{"formula": "Br1 Mg2 P1", "sg": "P-6m2, no. 187", "case": "sheared by +4.5% between the [1-100] and [11-20] axes", "xc": "HSE06@PBE", "computed minimum direct band gap [eV]": 1.582}
{"formula": "H1 O2 Y1", "sg": "Pmn21, no. 31", "xc": "DFT-PBE", "compression modulus [GPa]": 99}